At the Boltzmann equation in r2SCAN+U level, SrCaCuP2O8 in P-1, #2 (remark: without scattering by spins) shows a lattice thermal conductivity anisotropy κ_max/κ_min at 300 K (r2SCAN+U, BTE) of 1.49, a lattice thermal conductivity along the least conductive direction at 300 K (BTE, r2SCAN+U) of 2.02 W/m·K and an average κ_lat (r2SCAN+U, 300 K) of 2.49 W/m·K.
According to Boltzmann equation in r2SCAN+U, BaFe2(P2O7)F2 in Pmmn (remark: without scattering by spins) has a lattice thermal conductivity anisotropy κ_max/κ_min at 300 K (r2SCAN+U, BTE) of 1.12, a lattice thermal conductivity along the least conductive direction at 300 K (BTE, r2SCAN+U) of 1.83 W/m·K and an average κ_lat (r2SCAN+U, 300 K) of 1.96 W/m·K.
According to Boltzmann equation in r2SCAN+U, MoCa2O4 in Pbca, #61 (remark: without scattering by spins) has a lattice thermal conductivity anisotropy κ_max/κ_min at 300 K (r2SCAN+U, BTE) of 1.23, a lattice thermal conductivity along the least conductive direction at 300 K (BTE, r2SCAN+U) of 5.11 W/m·K and an average κ_lat (r2SCAN+U, 300 K) of 5.71 W/m·K.
According to Boltzmann equation in r2SCAN+U, Ni9ZnO10 in P-1, #2 (remark: without scattering by spins) has a lattice thermal conductivity anisotropy κ_max/κ_min at 300 K (r2SCAN+U, BTE) of 1.13, a lattice thermal conductivity along the least conductive direction at 300 K (BTE, r2SCAN+U) of 19.70 W/m·K and an average κ_lat (r2SCAN+U, 300 K) of 21.0 W/m·K.
According to Boltzmann equation in r2SCAN+U, vanadium monoxide (VO) in Pmmn, #59 (remark: without scattering by spins) has a lattice thermal conductivity anisotropy κ_max/κ_min at 300 K (r2SCAN+U, BTE) of 1.32, a lattice thermal conductivity along the least conductive direction at 300 K (BTE, r2SCAN+U) of 55.67 W/m·K, a r2SCAN+U BTE lattice thermal conductivity κ_lat at 300 K, averaged over x, y and z of 63.90 W/m·K and an orientationally averaged lattice contribution to the thermal conductivity for a crystallite size of 20 nm at 300 K (DFT+U, r2SCAN functional) of 16.04 W/m·K.
According to Boltzmann equation in r2SCAN+U, ErMnO3 in Pnma (remark: without scattering by spins) has a lattice thermal conductivity anisotropy κ_max/κ_min at 300 K (r2SCAN+U, BTE) of 1.22, a lattice thermal conductivity along the least conductive direction at 300 K (BTE, r2SCAN+U) of 4.54 W/m·K and an average κ_lat (r2SCAN+U, 300 K) of 5.06 W/m·K.
According to Boltzmann equation in r2SCAN+U, CrGaNiO4 in P4_122, #91 (remark: without scattering by spins) has a lattice thermal conductivity anisotropy κ_max/κ_min at 300 K (r2SCAN+U, BTE) of 1.01, a lattice thermal conductivity along the least conductive direction at 300 K (BTE, r2SCAN+U) of 46.37 W/m·K and an average κ_lat (r2SCAN+U, 300 K) of 46.82 W/m·K.
At the Boltzmann equation in r2SCAN+U level, spinel magnesium chromite (remark: without scattering by spins) shows a lattice thermal conductivity anisotropy κ_max/κ_min at 300 K (r2SCAN+U, BTE) of 1.00, a lattice thermal conductivity along the least conductive direction at 300 K (BTE, r2SCAN+U) of 58.84 W/m·K and an average κ_lat (r2SCAN+U, 300 K) of 58.84 W/m·K.